With DFT-r2SCAN, we obtain for a neutral Se vacancy (site 3 of 3) in a sheet of Hf3TiS5Se3 (36-atom cell) (remark: doubtful) a net spin moment of the cell of 2 μB.
With rVV10, we obtain for PtS₅SeSn₂ [Cm] a volume of 23 Å³ per atom.